DFT results

1T-HfSe2 (space group P-3m1) was studied in optB88-vdW, where its bulk modulus equals 33 GPa.
Within PBEsol, HfNbB2 (space group Pmn21) is found to have a density of states within about 0.2 eV of the Fermi level of 0.341 states/eV per atom.
Within RPBE, Mg1 O6 Ta2 (space group P-42_1m) (remark: doubtful: it includes the strain energy of another functional's geometry) is found to have an energy relative to the P42/mnm order of 18.32 meV/atom.
B1 Sb1 (space group P-6m2) was studied in rev-vdW-DF2 (remark: without LO-TO splitting), where its highest zone-center phonon equals 715 cm-1.
Within optB88-vdW, Sb8 Se9 Te3 (space group Pm) (remark: doubtful: it includes the strain energy of another functional's geometry) is found to have a formation energy of -0.17 eV/atom.
Within r2SCAN, Ge1 Si1 (space group C2/c) is found to have a density of states within about 0.2 eV of the Fermi level of 0.086 states/eV per atom.
Co1 Fe2 Ni1 (space group P4/mmm) was studied in EAM (force field), where its volume equals 11.5 Å³/atom.
B2 N1 P1 (space group R3m) (+1.5% (0001) biaxial strain) was studied in PBE, where its volume equals 9.1 Å³/atom.
cubic WO3 (uniaxially strained by -2% along [001]) was studied in MACE-MPA-0 (machine-learned potential), where its lowest optical phonon at the zone centre (negative if imaginary) equals -134.7 cm⁻¹.
Ge5 Pb2 Si3 (space group I-4m2) was studied in PBEsol, where its volume equals 24.9 Å³/atom.
LaYAl2O6 (space group R32) was studied in MACE-MPA-0 (machine-learned potential) (remark: without LO-TO splitting), where its highest zone-center phonon equals 731 cm-1.
C2 Mg1 Sc2 (space group P-6m2) (-0.5% (0001) biaxial strain) was studied in AM05, where its energy relative to the unstrained cell equals 0.661 meV/atom and its mean in-plane stress, positive in tension equals -1.262 GPa.
Mo2 S1 Se7 W2 (space group P3m1) was studied in r2SCAN, where its hole mass (harmonic mean over directions) equals 0.982 m_e.
Within PBEsol, Ga2 O4 Pb1 (space group Ama2) (remark: doubtful) is found to have an electron effective mass of 0.92 m_e.
fcc Pt (-1% (001) biaxial strain) was studied in rev-vdW-DF2, where its calculated band gap equals 0.00 eV. Experimentally, unstrained Pt (Fm-3m) has a band gap of 0 eV (a metal, no gap).
Within PET-OMat-S (machine-learned potential), Al3 Ce1 Ni1 Pd1 (space group P6_3/mmc) is found to have a bulk modulus of 107 GPa.